Calculated properties

revTPSS predicts that Co3 Ni1 in No. 221 (pressure: 3 GPa) has a density of states within about 0.2 eV of the Fermi level of 0.999 states/eV per atom, a mean Fermi velocity of 3.124 10⁵ m/s, a spin polarisation near the Fermi level of -70.87 % and a largest spin moment on one atom of 1.677 μB.

TM predicts that Al3 Ir2 Pt1 Ti3 in No. 189 has a density of states within about 0.2 eV of the Fermi level of 0.396 states/eV per atom.

DFT-LDA predicts that Ir2 Si1 in No. 189 has a density of states within about 0.2 eV of the Fermi level of 0.868 states/eV per atom.

MS-B86bl predicts that Sr2CuO2F2 in I4/mmm has a density of states within about 0.2 eV of the Fermi level of 0.099 states/eV per atom.

HISS gives C1 Mg1 Ni1 Rh2 in No. 123 (-2.4% (110) biaxial strain) a density of states within about 0.2 eV of the Fermi level of 0.072 states/eV per atom, an energy relative to the unstrained cell of 18.20 meV/atom and a mean in-plane stress, positive in tension of -10.40 GPa.

GGA-PBEsol predicts that Hg4 O1 Te3 in No. 156 has a density of states within about 0.2 eV of the Fermi level of 0.149 states/eV per atom.

WC predicts that As1 Pb1 Ti2 Zr2 in No. 107 has a density of states within about 0.2 eV of the Fermi level of 0.848 states/eV per atom.

GGA-PBEsol predicts that C4 Cr2 Si1 Ti1 in No. 156 (remark: doubtful: the average over energy may be far from the value at the Fermi level itself, and can even change the other way) has a density of states within about 0.2 eV of the Fermi level of 0.414 states/eV per atom.

WC gives Zn2PbO4 in Cmmm a density of states within about 0.2 eV of the Fermi level of 0.097 states/eV per atom.

WC predicts that K2TiRuC6 in Fm-3m (on the lattice of K2TiRuO6) has a density of states within about 0.2 eV of the Fermi level of 0.433 states/eV per atom.

MS1 gives 2H-niobium(IV) sulfide a density of states within about 0.2 eV of the Fermi level of 0.885 states/eV per atom.

r²SCAN+SOC gives C3 Nb1 Ta4 Ti1 in No. 156 (remark: doubtful: the k-mesh, or the interpolation on it, may be too coarse) a density of states within about 0.2 eV of the Fermi level of 0.409 states/eV per atom.

r²SCAN predicts that Au4 Ca1 Zn3 in No. 123 has a density of states within about 0.2 eV of the Fermi level of 0.294 states/eV per atom.

WC predicts that TiAgCu in I4mm has a density of states within about 0.2 eV of the Fermi level of 0.608 states/eV per atom, a mean Fermi velocity of 2.383 10⁵ m/s, a spin polarisation near the Fermi level of 2.07 % and a largest spin moment on one atom of 0.343 μB.

HSE gives YRhZn in Cmcm a density of states within about 0.2 eV of the Fermi level of 0.442 states/eV per atom.

PBEsol+SOC predicts that C1 Ru2 in No. 58 has a density of states within about 0.2 eV of the Fermi level of 1.032 states/eV per atom.

HSE gives HfPt2Cu in I4/mmm a density of states within about 0.2 eV of the Fermi level of 0.298 states/eV per atom, a mean Fermi velocity of 7.077 10⁵ m/s, a shear modulus (Hill average) of 85.68 GPa, a Young's modulus (Hill average) of 226.3 GPa, an elastic constant C11 of 268.7 GPa and an elastic constant C12 of 177.6 GPa.

r²SCAN predicts that As2 Au1 Ge1 in No. 12 (+1% (100) biaxial strain) has a density of states within about 0.2 eV of the Fermi level of 0.308 states/eV per atom, a mean Fermi velocity of 9.173 10⁵ m/s, an energy relative to the unstrained cell of 1.889 meV/atom and a mean in-plane stress, positive in tension of 1.465 GPa.

HSE gives Cr3Si-type Ti₃Pt (ε_biax = +2% in the (111) plane, all other strains zero) a density of states within about 0.2 eV of the Fermi level of 0.884 states/eV per atom, an energy relative to the unstrained cell of 13.95 meV/atom and a mean in-plane stress, positive in tension of 6.675 GPa.

HSE predicts that ordered Sn₀.₁Ge₀.₉ in No. 160 has a density of states within about 0.2 eV of the Fermi level of 0.011 states/eV per atom.

HSE gives Mg1 N1 Zr3 in No. 47 (-1.2% (100) biaxial strain) a density of states within about 0.2 eV of the Fermi level of 0.349 states/eV per atom, an energy relative to the unstrained cell of 4.317 meV/atom and a mean in-plane stress, positive in tension of -3.127 GPa.

r²SCAN+SOC gives VPbO2 in R-3m a density of states within about 0.2 eV of the Fermi level of 0.480 states/eV per atom, a largest spin moment on one atom of 1.738 μB and a largest orbital moment on one atom, in size of 0.030 μB.

HISS predicts that Al1 Cu1 Ni1 Zr1 in No. 187 has a density of states within about 0.2 eV of the Fermi level of 0.487 states/eV per atom.

r²SCAN+SOC gives ordered LaIn₀.₇₅Ga₀.₂₅ in No. 166 a density of states within about 0.2 eV of the Fermi level of 0.488 states/eV per atom.